Simulation summary

## In$_{3}$Ga$_{4}$P$_{4}$As$_{3}$ (R3m, rhombohedral)
GFN1-xTB (tight binding) results
G$_{VRH}$: 14.92 GPa
modulus of elasticity (Hill average): 41.53 GPa
elastic stiffness c11: 97.58 GPa
elastic stiffness c12: 44.55 GPa
elastic stiffness c13: 41.20 GPa
elastic stiffness c33: 127.5 GPa

## TaV$_{3}$Pt$_{4}$Al$_{4}$ (P-43m, cubic)
PET-OMat-S (machine-learned potential) results
G$_{VRH}$: 52.51 GPa
modulus of elasticity (Hill average): 140.8 GPa
maximum zone-centre phonon frequency ω$_{max}$ of the modelled cell: 333.0 cm⁻¹
mixing energy relative to TaPtAl and VPtAl in the F-43m structure: 5.880 meV/atom
Poisson's ratio (Voigt–Reuss–Hill average): 0.341
longitudinal sound velocity v$_{l}$ (polycrystalline): 4.738 km s⁻¹

## BaAuIn5 (P4/mmm)
MACE-MPA-0 (machine-learned potential) results
G$_{VRH}$: 19.20 GPa
modulus of elasticity (Hill average): 49.36 GPa
elastic stiffness c11: 66.06 GPa
elastic stiffness c12: 23.10 GPa
elastic stiffness c13: 26.56 GPa
elastic stiffness c33: 60.91 GPa

## BaMgS2 (Pnma)
PET-OMAD-S (machine-learned potential) results
G$_{VRH}$: 27.96 GPa
modulus of elasticity (Hill average): 68.83 GPa
Poisson's ratio (Voigt–Reuss–Hill average): 0.231
longitudinal sound velocity v$_{l}$ (polycrystalline): 4.657 km s⁻¹
S-wave velocity of the polycrystalline material: 2.755 km s⁻¹
Debye temperature from elastic constants: 308.9 K

## SrPbSO6 (P312)
PET-MAD-S 1.6 (machine-learned potential) results
G$_{VRH}$: 48.17 GPa
modulus of elasticity (Hill average): 125.3 GPa
elastic stiffness c11: 229.1 GPa
elastic stiffness c12: 125.3 GPa
elastic stiffness c13: 50.94 GPa
elastic stiffness c33: 117.3 GPa

## PtNiSi$_{4}$ (R-3m, rhombohedral)
PET-OMat-S (machine-learned potential) results
G$_{VRH}$: 19.69 GPa
modulus of elasticity (Hill average): 56.36 GPa
elastic stiffness c11: 161.8 GPa
elastic stiffness c12: 110.7 GPa
elastic stiffness c13: 131.1 GPa
elastic stiffness c33: 164.8 GPa

## NaAgLiSb (P63mc)
PET-OMat-S (machine-learned potential) results
G$_{VRH}$: 12.12 GPa
modulus of elasticity (Hill average): 32.53 GPa
maximum zone-centre phonon frequency ω$_{max}$ of the modelled cell: 314.5 cm⁻¹
Poisson's ratio (Voigt–Reuss–Hill average): 0.342
longitudinal sound velocity v$_{l}$ (polycrystalline): 3.244 km s⁻¹
S-wave velocity of the polycrystalline material: 1.589 km s⁻¹

## Na$_{4}$BaBi$_{2}$ (R-3m, rhombohedral)
SG4 results
G$_{VRH}$: 13.45 GPa
modulus of elasticity (Hill average): 33.28 GPa
elastic stiffness c11: 46.41 GPa
elastic stiffness c12: 11.80 GPa
elastic stiffness c13: 11.08 GPa
elastic stiffness c33: 32.06 GPa

## YScCSe (P-6m2, hexagonal)
HISS results
G$_{VRH}$: 80.66 GPa
modulus of elasticity (Hill average): 197.2 GPa
elastic stiffness c11: 221.2 GPa
elastic stiffness c12: 73.86 GPa
elastic stiffness c13: 55.98 GPa
elastic stiffness c33: 250.4 GPa

## Ga$_{7}$P$_{2}$As$_{4}$Sb (R3m, rhombohedral)
MACE-MPA-0 (machine-learned potential) results
G$_{VRH}$: 33.54 GPa
modulus of elasticity (Hill average): 85.79 GPa
elastic stiffness c11: 113.7 GPa
elastic stiffness c12: 40.90 GPa
elastic stiffness c13: 36.44 GPa
elastic stiffness c33: 127.6 GPa

## palladium ditelluride (Pa-3, cubic)
PBEsol results
G$_{VRH}$: 28.27 GPa
modulus of elasticity (Hill average): 76.96 GPa
elastic stiffness c11: 131.4 GPa
elastic stiffness c12: 73.03 GPa
elastic stiffness c44: 27.68 GPa
Poisson's ratio (Voigt–Reuss–Hill average): 0.361

## YPd$_{7}$ (Fm-3m, cubic)
SevenNet-l3i5 (machine-learned potential) results
G$_{VRH}$: 46.35 GPa
modulus of elasticity (Hill average): 126.5 GPa
elastic stiffness c11: 188.5 GPa
elastic stiffness c12: 138.6 GPa
elastic stiffness c44: 70.11 GPa
Poisson's ratio (Voigt–Reuss–Hill average): 0.364